- Hf2SiGe3N8 (Cm): PET-OMAD-S (machine-learned potential) enthalpy of formation -0.68 eV atom⁻¹
- TiTaNbN3 (Imm2), sheared by +2.4% between the [010] and [100] axes: PET-OMat-S (machine-learned potential) energy relative to the unstrained structure 1.559 meV per atom, tangential stress 2.004 GPa
- Cs2LiInI6 (P4/mmm), at 0.5 GPa: PBEsol (remark: doubtful) D(E) averaged from about 0.2 eV below to about 0.2 eV above E_F 0.165 states/eV per atom
- GeTaVS6, atomically thin sheet, with the lattice vectors of SnTaVS6: PBEsol ionization energy 5.72 eV
- WMoTe4 (P-6m2), (0001) plane strained biaxially by -3%: rev-vdW-DF2 (remark: doubtful) energy relative to the unstrained structure 23.49 meV per atom
- zirconium ditelluride, atomically thin sheet: r2SCAN work function φ 4.97 eV
- lead metastannate (Pm-3m), with the lattice vectors of PbTiO3: revTPSS effective mass of electrons 0.27 m_0
- MgZnPI, sheet, +2% uniaxial strain in its plane, at right angles to a shortest lattice vector: PW91 (remark: doubtful) CBM depth below vacuum 2.18 eV
- ZrWO5 (I4mm), at p = 15 GPa: MACE-MPA-0 (machine-learned potential) cell volume per atom 16.5 Å^3/atom
- NbWO4 (Cmmm): PBE D(E) averaged from about 0.2 eV below to about 0.2 eV above E_F 0.517 states/eV per atom, arithmetic mean of the Voigt and Reuss shear moduli 121.9 GPa, VRH Young's modulus 315.8 GPa
- WTiSi (Cmcm): LDA mass density 9.887 g cm⁻³, average nearest-neighbor distance 2.572 angstrom, unit-cell parameter a 4.397 angstrom, b lattice parameter 8.623 angstrom, unit-cell parameter c 4.603 angstrom, mean distance between the titanium site and the 10 closest atoms 2.710 angstrom
- K2AuAs (Cmcm), (001) plane strained biaxially by +1%: PBE calculated lowest direct bandgap 1.035 eV